First-principles data

r²SCAN run on (110)-oriented MgHN surface (Ama2, no. 40), 5.3 Å slab finished: ionization potential (IP) = 4.58 eV
r2SCAN+rVV10 run on Ti2MoSi2 (P4/mbm, no. 127) finished: mean density of states in a window of roughly ±0.4 eV centred on EF = 0.450 states/eV per atom
PET-MAD-S 1.6 (machine-learned potential) run on Ag3Al4 (R-3m, no. 166) finished: volume = 16.5 A^3/atom
HSE06 run on WIrRhAl (I4/mmm) finished: calculated E_gap = 0.00 eV
MACE-MPA-0 (machine-learned potential) run on Ga6PSb5 (Pmm2, no. 25), neutral point defect Sb_i, 24-atom supercell, elemental reference states finished: energy of formation = 2.54 eV
LDA run on (100)-oriented Ca4Sb2N surface (I4/mmm, no. 139), 11.8 Å slab (remark: doubtful: it includes the strain energy of another functional's geometry) finished: specific surface energy = 0.85 J/m^2
r²SCAN run on YInCu2Sn2S6 (C2, no. 5) finished: volume = 21.5 A^3/atom
PBEsol run on Y2Pt3AuAl4 (P-4m2), Ni substituting for Pt (4-fold site), 1 in 12 finished: substitutional energy = 1.17 eV
r²SCAN run on kotulskite (palladium monotelluride), (10-10) facet, 14.4 Å slab finished: mean nearest-neighbour (NN) spacing = 2.766 Å, distance between the top and bottom atomic planes of the slab = 13.05 Å, separation of the closest pair of atoms = 2.742 Å
EAM (force field) run on TiMo2 (I4/mmm, no. 139) (remark: without LO-TO splitting) finished: highest phonon wavenumber at q = 0 (without LO–TO splitting) = 273 cm-1
SevenNet-0 (machine-learned potential) run on ZrNiAuAl (P-3m1, no. 164) finished: compression modulus = 135 GPa
HSE06 run on (100)-oriented Ti3GaN surface (P4/mbm, no. 127), 14.1 Å slab finished: mean density of states in a window of roughly ±0.2 eV centred on EF = 0.462 states/eV per atom